r2SCAN+rVV10 run on surface-hydroxylated m-HfO2(-111) (2.3 OH_t and 2.3 OH_br per nm²), C atom (in C3H7AlO; bonded to 3 H and C; one of 2 alike) of the adsorbed product of the step O-H* + O-AlMe(OiPr)* → (O)2Al(OiPr)* + CH4 (earlier: AlMe2(OiPr) monomer binds at O-H and loses Me as CH4), coverage = 0.76/nm2 (remark: the product may have lower forms) finished: r(C-H) = 1.09 angstrom, length of the C–C bond = 1.51 angstrom, vertical position with respect to the top non-H surface atom prior to adsorption = 1.8 angstrom
r2SCAN+rVV10 run on α-cristobalite SiO2(101) with 2.4 OSiMe3 and 2.4 OH per nm², surface C atom (bonded to 3 H, and to S of the adsorbate; 1.2 Å below the adsorbate-free surface's top heavy atom) beside reacted atomic S (turned into CH3S (with CH3 from the slab, on Si)), coverage 0.61 per nm² (remark: one of several forms of this termination; other products may be lower) finished: r(C-H) = 1.09 angstrom, C(surface)-S(adsorbate) bond distance = 1.83 angstrom
r2SCAN+rVV10 run on clean Pt(111), C atom (in C9H15Pt; bonded to 2 H and C, and to Pt of the surface) of the adsorbed product of the step Pt(MeCp)Me3 → C9H15Pt* + H* (Pt(MeCp)Me3 dissociates at a C-H bond of the ring's methyl), coverage = 0.94/nm2 (remark: the program warned about the relaxation's electronic state; the product may have lower forms) finished: r(C-H) = 1.09 angstrom, length of the C–C bond = 1.45 angstrom, d(C–Pt_surf) = 2.09 angstrom, vertical position with respect to the top non-H surface atom prior to adsorption = 2.2 angstrom
r2SCAN+rVV10 run on bare 4H-SiC(11-20), C atom (in CH3In; bonded to 3 H and In) of reacted InMe3 (split into CH3In (on C and Si), CH3 (on Si) and CH3 (on C)), coverage = 0.93/nm2 (remark: other products may be lower) finished: r(C-H) = 1.09 angstrom, r(C-In) = 2.15 angstrom, vertical position with respect to the top non-H surface atom prior to adsorption = 3.4 angstrom
r2SCAN+rVV10 run on hydroxylated α-Al2O3(0001), with 15.3 bridging OH per nm², C atom (in a molecule with no bond to the surface; bonded to H, O and C) of intact adsorbed butanal, coverage 0.73 per nm² finished: r(C-H) = 1.11 angstrom, r(C-O) = 1.22 angstrom, length of the C–C bond = 1.49 angstrom, vertical position with respect to the top non-H surface atom prior to adsorption = 2.6 angstrom
r2SCAN+rVV10 run on NH2/NH-terminated β-Si3N4(0001) with 6.0 NH2 nm⁻² and 6.0 NH nm⁻², C atom (in a molecule with no bond to the surface; bonded to 3 H and C) of intact adsorbed EtCOOH, coverage = 0.67/nm2 finished: r(C-H) = 1.09 angstrom, length of the C–C bond = 1.52 angstrom, vertical position with respect to the top non-H surface atom prior to adsorption = 2.8 angstrom
r2SCAN+rVV10 run on clean W(110), C atom (bonded to 2 H, C and I) of intact adsorbed EtI, coverage = 0.88/nm2 (remark: at best metastable, as a reacted form is lower) finished: r(C-H) = 1.09 angstrom, length of the C–C bond = 1.50 angstrom, r(C-I) = 2.26 angstrom, vertical position with respect to the top non-H surface atom prior to adsorption = 3.5 angstrom